First-principles data

Formula; Symmetry; System; Method; Remark; Result
SiSn; P3m1; -; DFT-PBEsol; doubtful; density of states within about 0.4 eV of the Fermi level 0.153 states/eV per atom
TaW₂N₃; R32, no. 155; -; DFT (r2SCAN); -; density of states within about 0.4 eV of the Fermi level 0.434 states/eV per atom
Zr6CN5; P-3m1; S substituting for N (site 2 of 3), 5% S; DFT-PBEsol; -; density of states within about 0.4 eV of the Fermi level 0.307 states/eV per atom
LiC6; P6/mmm; B substituting for C, 8.33% B; DFT-PBEsol; -; density of states within about 0.4 eV of the Fermi level 0.114 states/eV per atom
VSe2; P-3m1; As substituting for Se, under +1.5% of biaxial strain in the (0001) plane, 1 in 16; PBE+D3(BJ); -; "density of states within about 0.4 eV of the Fermi level 0.648 states/eV per atom; spin polarisation near the Fermi level -0.82 %; largest spin moment on one atom 0.721 μB"
CSi₅; C2/m, no. 12; As_C, sublattice concentration 1/6; DFT (LDA); -; density of states within about 0.4 eV of the Fermi level 0.105 states/eV per atom
Pt₂S₂SeTe; Pm, no. 6; -; rVV10; -; density of states within about 0.4 eV of the Fermi level 0.242 states/eV per atom
LiIrGa₂; I4/mmm, no. 139; Pd_Ir, +1.5% equibiaxial strain parallel to (001), Pd doping level 25%; rSCAN; -; density of states within about 0.4 eV of the Fermi level 0.346 states/eV per atom
CuAl₃; C2/m, no. 12; Ga_Al (next to 8 Al and 4 Cu), dopant: Ga, 3.33%; DFT-PBEsol; -; density of states within about 0.4 eV of the Fermi level 0.349 states/eV per atom
LaCuGa3; I4mm; neutral La vacancy, 25-atom cell; DFT (r2SCAN); -; density of states within about 0.4 eV of the Fermi level 0.359 states/eV per atom
ZnZr₂; I4/mmm, no. 139; -; r²SCAN+rVV10; -; density of states within about 0.4 eV of the Fermi level 0.901 states/eV per atom
Ir2PtNiSi4; Pm; -; DFT (LDA); -; density of states within about 0.4 eV of the Fermi level 0.237 states/eV per atom
Ta2C; I4/mcm; -; optB88-vdW; -; density of states within about 0.4 eV of the Fermi level 0.470 states/eV per atom
ZrCoH₃; Cmcm, no. 63; Ni_Co, dopant: Ni, 25%; DFT (LDA); -; "density of states within about 0.4 eV of the Fermi level 0.412 states/eV per atom; spin polarisation near the Fermi level -5.13 %; net spin moment of the cell 1.294 μB; largest spin moment on one atom 0.445 μB"
Ni₄Mn₃Al; Im-3m, no. 229; -; DFT-PBEsol; -; "density of states within about 0.4 eV of the Fermi level 0.791 states/eV per atom; spin polarisation near the Fermi level -32.24 %; highest zone-centre vibration of the computed cell 330.1 cm⁻¹; largest spin moment on one atom 3.308 μB; energy of mixing from NiAl and NiMn in the Pm-3m structure -3.053 meV/atom"
Ti6CN5; P-1; neutral Ti vacancy (next to 6 N), 24-atom cell; r²SCAN+D3(BJ)-ATM; -; density of states within about 0.4 eV of the Fermi level 0.303 states/eV per atom
rutile-type RuO₂; -; N_O, sublattice concentration 1/16; DFT (r2SCAN); -; density of states within about 0.4 eV of the Fermi level 0.594 states/eV per atom
W2Mo3Si3; C2/c; Bi substituting for Si (next to 4 Mo, 2 Si and 4 W), 1 in 12; DFT-PBEsol; -; density of states within about 0.4 eV of the Fermi level 0.615 states/eV per atom
HfNbN₂; Pmma, no. 51; neutral Vac_Nb, supercell of 32 atoms; DFT-PBE; -; density of states within about 0.4 eV of the Fermi level 0.389 states/eV per atom
Hf3TiN4; R-3m; C substituting for N (next to 6 Hf), 6.25% C; DFT-PBE; -; density of states within about 0.4 eV of the Fermi level 0.326 states/eV per atom
ordered Si₀.₈₇₅Ge₀.₁₂₅; R3, no. 146; -; DFT-PBE; -; "density of states within about 0.4 eV of the Fermi level 0.125 states/eV per atom; energy of mixing from Si and Ge in the Ia-3 structure 10.69 meV/atom"
LiFeP; P4/nmm, no. 129; Cu_Li, dopant: Cu, 25%; DFT-PBEsol; -; density of states within about 0.4 eV of the Fermi level 0.570 states/eV per atom
Hf₄N₃; R3m, no. 160; -; TPSS; doubtful: the average over energy may be far from the value at the Fermi level itself, and can even change the other way; density of states within about 0.4 eV of the Fermi level 0.419 states/eV per atom
Ta₂NbN₃; P-62c, no. 190; Hf_Ta (6-fold site), sublattice concentration 1/12; DFT (r2SCAN); -; density of states within about 0.4 eV of the Fermi level 0.091 states/eV per atom